DFT results

Within BEEF-vdW, PdNb2S6 in C2/m (ε_biax = +2.4% in the (010) plane, all other strains zero) is found to have a density of states within about 0.2 eV of the Fermi energy of 0.167 states/eV per atom.